{"formula": "CH₃CH₂OH* → CH₂CH₂OH* + H* on Ru(0001) at an hfac precoverage of 1.3 nm⁻²", "case": "1.59 nm² cell, hfac: hexafluoroacetylacetonate", "xc": "optB88-vdW//rev-vdW-DF2", "remark": "the same calculation in rev-vdW-DF2 missed its lab check on clean surfaces' barriers; the clean surface's cell may differ in width", "energy of the transition state less that on the clean surface, both relative to the gas [eV]": -0.41}
{"formula": "Si₂H₆(ad) → SiH₃SiH₂(ad) + H(ad) on Ni/Si-terminated NiSi(111) precovered with 6.9 × 10¹⁴ Cl atoms/cm²", "case": "1.16 nm² surface supercell", "xc": "r2SCAN+rVV10//rev-vdW-DF2", "remark": "the same calculation in rev-vdW-DF2 missed its lab check on clean surfaces' barriers; the surface itself rearranges; it binds differently on the clean surface; the clean surface's value is doubtful; the top lies below the separated reactants or products", "energy of the transition state less that on the clean surface, both relative to the gas [eV]": 0.12}
{"formula": "reaction Pt(PF3)2* → Pt(PF3)* + PF3* on Si-terminated PtSi(011) (axes b < a < c) precovered with 10.1 Si per nm²", "case": "1.58 nm² surface supercell", "xc": "RPBE//rev-vdW-DF2", "remark": "it binds differently on the clean surface", "energy of the transition state less that on the clean surface, both relative to the gas [eV]": -0.72}
{"formula": "the reaction Sc(Me-amd)Cp2* → ScCp2* + Me-amd* on Al/Sc-terminated Al3Sc(111) precovered with 2.5 CH3CH(CH2)CH3 per nm²", "case": "2.03 nm² cell, Me-amd: N,N'-dimethylacetamidinate", "xc": "optB88-vdW//rev-vdW-DF2", "remark": "the same calculation in rev-vdW-DF2 missed its lab check on clean surfaces' barriers; the barrier may be far too high, as the path may not begin at the reactant's lowest pose; the clean surface's value is doubtful; it binds differently on the clean surface", "energy of the transition state less that on the clean surface, both relative to the gas [eV]": 1.89}
{"formula": "splitting of surface-bound Si₃H₈ into adsorbed SiH₃SiH₂SiH₂ and one hydrogen adatom on the silicon-terminated (110) face of Mo₃Si precovered with 17.0 oxygen atoms per square nanometer", "case": "1.35 nm² surface supercell", "xc": "RPBE//rev-vdW-DF2", "remark": "the layer has a lower arrangement that the search missed; the surface itself rearranges; counts from the reactant's rearranged layer; the top may be too high, as its layer is in a higher form than the reactant's; the search may have missed a lower arrangement of the layer; may include a further rebuilding of the surface; a lower path, on which other bonds change too, may exist; it binds differently on the clean surface", "energy of the transition state less that on the clean surface, both relative to the gas [eV]": 2.48}
{"formula": "dissociation of adsorbed CH₃OH into adsorbed CH₃O and H on C₆H₆-precovered Mo(110) (1.7 C₆H₆ per nm²)", "case": "1.75 nm² surface supercell", "xc": "optB88-vdW//rev-vdW-DF2", "remark": "the same calculation in rev-vdW-DF2 missed its lab check on clean surfaces' barriers; the clean surface's cell may differ in width", "energy of the transition state less that on the clean surface, both relative to the gas [eV]": 0.12}
{"formula": "reaction HCOOH* → HCO* + OH* on Rh(111) precovered with 2.5 Me-amd per nm²", "case": "1.57 nm² cell, Me-amd: N,N'-dimethylacetamidinate", "xc": "RPBE//rev-vdW-DF2", "remark": "the barrier may be too high, as the path starts above the reactants' lowest state; the clean surface's value is doubtful; the clean surface's cell may differ in width", "energy of the transition state less that on the clean surface, both relative to the gas [eV]": 0.28}
{"formula": "reaction Rh(CH2CHCH2)(CO)2* → Rh(CH2CHCH2)(CO)* + CO* on Si-terminated MnP-type RhSi(011) (axes b < a < c) precovered with 7.6 CH3 per nm²", "case": "1.58 nm² surface supercell", "xc": "RPBE//rev-vdW-DF2", "remark": "the barrier may be far too high, as the path may not begin at the reactant's lowest pose; the layer rearranges into a higher form than its reference, and a lower one may exist; the search may have missed a lower arrangement of the layer; the clean surface's value is doubtful", "energy of the transition state less that on the clean surface, both relative to the gas [eV]": 3.94}
{"formula": "splitting of surface-bound SiH₂I₂ into adsorbed SiH₂I and one iodine adatom on the silicon-terminated (111) face of NiSi₂ precovered with 8.7 chlorine atoms per square nanometer", "case": "1.15 nm² surface supercell", "xc": "r2SCAN+rVV10//rev-vdW-DF2", "remark": "the same calculation in rev-vdW-DF2 missed its lab check on clean surfaces' barriers; the barrier may be too high, as the path starts above the reactants' lowest state; the surface itself rearranges; the layer rearranges into a higher form than its reference, and a lower one may exist; it binds differently on the clean surface", "energy of the transition state less that on the clean surface, both relative to the gas [eV]": 2.55}
{"formula": "the reaction Ir(EtCp)(cod)* → Ir(cyclo[CCH2CH2CHCHCH2CH2CH])(EtCp)* + H* on Ir(111) precovered with 3.7 CO per nm²", "case": "1.61 nm² cell, cod: 1,5-cyclooctadiene", "xc": "optB88-vdW//rev-vdW-DF2", "remark": "the same calculation in rev-vdW-DF2 missed its lab check on clean surfaces' barriers; it binds differently on the clean surface", "energy of the transition state less that on the clean surface, both relative to the gas [eV]": -0.14}
{"formula": "the reaction Si2H6* + Cl* → SiH3SiH2* + HCl* on Ru/Si-terminated CsCl-type RuSi(110) precovered with 7.2 Cl per nm²", "case": "0.97 nm² cell", "xc": "RPBE//rev-vdW-DF2", "remark": "the barrier may be far too high, as the path may not begin at the reactant's lowest pose; the layer rearranges into a higher form than its reference, and a lower one may exist; it binds differently on the clean surface", "energy of the transition state less that on the clean surface, both relative to the gas [eV]": 2.61}
{"formula": "AlCl₃* → AlCl₂* + Cl* step on a NiAl(110) slab with Al/Ni termination and 1.2 iPr-dad per nm² already adsorbed", "case": "1.64 nm² cell, iPr-dad: 1,4-diisopropyl-1,4-diazabutadiene", "xc": "optB88-vdW//rev-vdW-DF2", "remark": "the same calculation in rev-vdW-DF2 missed its lab check on clean surfaces' barriers; the clean surface's cell may differ in width", "energy of the transition state less that on the clean surface, both relative to the gas [eV]": -0.55}